First-principles data

With r²SCAN, we obtain for vacancy-assisted tin migration in hexagonal Hf (hafnium) [No. 194] (on the Hf sublattice, in a pair with one Hf vacancy) a local magnetic moment on Sn in the most stable configuration of 0 Bohr magnetons, a relaxation volume in the lowest-energy state of -9.8 Å³ and a nearest tin-hafnium separation in the lowest-energy state of 3.08 Å.